Simulation summary

Crystal & System & Method & Kinetic energy distribution (KED) fraction for the Be atom in the defect & Fractional contribution to the kinetic energy of the mode from one nitrogen atom located 1.67 Å from the defect beryllium & Fractional contribution to the kinetic energy of the mode from one nitrogen atom located 1.70 Å from the defect beryllium & Fractional contribution to the kinetic energy of the mode from one nitrogen atom located 1.71 Å from the defect beryllium & Polar angle θ of the displacement relative to c (defect Be) [degrees] \\
\hline
gallium mononitride & beryllium substitutional on gallium complexed with a scandium substitutional on gallium, charge 0, Cs symmetry, local vibrational mode: the highest of 5 & DFT-r2SCAN & 0.57 & 0.19 & 0.06 & 0.04 & 18 \\